crystal, symmetry, system, method, remark, result
cesium tetraiodoferrate(III), P2_1/c, "substitutional Te impurity at the I site (site 4 of 4), substitution level 1/16", DFT-r2SCAN, not the ground state, net magnetic moment of the simulation cell (spin only) 19 Bohr magnetons; maximum atom-resolved spin moment 3.775 Bohr magnetons
Fr4TlBr5, I4, "(110) face, slab thickness = 16.0 Å", DFT-HSE06, -, theoretical Eg^dir 4.649 eV
Ag8In, I4/mmm, "(001) surface, 4.1 Å film", DFT-PBEsol, -, theoretical bandgap 0.0 eV
Sr4Mg3Zn2, C2/m, "(110) surface, 17.0 Å film", DFT-PBEsol, -, workfunction 2.7 eV
Pt2Se3Te, P2_1/m, "atomically thin sheet, 3L", MS-B86bl, -, workfunction 4.7 eV
Ta5Ru, Cmmm, -, PET-MAD-S 1.6 (machine-learned potential), without LO-TO splitting, highest phonon wavenumber at q = 0 (without LO–TO splitting) 185 cm⁻¹
CaO4Cl2, Ccce, "atomically thin sheet, 1-layer-thick film", r²SCAN+D3(BJ), -, theoretical bandgap 3.5 eV
ScRhPtZn, F-43m, "neutral Rh-on-Pt antisite, 32-atom cell, from the pure elements", DFT-r2SCAN, -, formation enthalpy 0.1 eV
Nb6WC2N5, P1, "neutral vacancy on the N sublattice (site 3 of 5), 28-atom supercell", BEEF-vdW, -, electronic DOS in a window of about ±0.4 eV centered on the Fermi energy 0.298 states/eV per atom
RuAsTe, P21/c, "(001) surface, 8.8 Å film", DFT-HSE06, -, theoretical bandgap 0.0 eV
NiSn2, Pnma, "(010) face, slab thickness = 6.0 Å", DFT-PBEsol, -, workfunction 4.3 eV
Rb2CoO3, Cmce, "(110) face, slab thickness = 7.8 Å", DFT-r2SCAN, not the ground state, maximum atom-resolved spin moment 2.722 Bohr magnetons
In5GaP6, C2, "(100) face, slab thickness = 18.5 Å", DFT-HSE06, -, conduction band minimum below the vacuum level 3.8 eV
HgZn4Se2Te3, R3m, "(11-20) face, slab thickness = 8.5 Å", HISS, doubtful: it includes the strain energy of another functional's geometry, surface formation energy 0.2 J/m2
MgRh6SiAs3, P-6m2, "neutral vacancy on the As sublattice, 33-atom supercell", HSE03, -, electronic DOS in a window of about ±0.4 eV centered on the Fermi energy 0.374 states/eV per atom
VH4O2ICl, Cm, -, DFT-r2SCAN, not the ground state, net magnetic moment μ 0.3 μB per atom